Computed values

Crystal & System & Theory & Remark & Dopant or impurity segregation energy, bulk Cu substitutional site as zero (negative if trapped) [eV] \\
\hline
Cl segregated at the Σ9 (114)[1$\bar{1}$0] symmetric tilt grain boundary in fcc Cu & substitutional at a Cu site 2.1 Å from the GB plane, one solute per 1.08 nm² & r²SCAN & this method missed its lab check & -0.28 \\
Bi at the coincidence interface of Cu(111) with Ti-terminated TiN(111) & substituting on the most compressed Cu site, one solute atom per 0.66 nm², matched at 4:3 surface cells, rotated by 30°, TiN strained by -2.4% and -2.4% & r²SCAN & not checked against measurements; an idealized interface, with no sites tried inside the TiN & -0.04 \\
Ti at the Cu(111)/TaN(0001) coincidence interface with N-terminated WC-type TaN & substitutional at the most loosely packed Cu site, 0.66 nm² per solute, 4:3 supercell matching, rotation 30°, in-plane strain in TaN of -0.6% and -0.6% & r²SCAN & not checked against measurements; an idealized interface, with no sites tried inside the TaN; the two sides sheared, so it depends on the coverage & 0.05 \\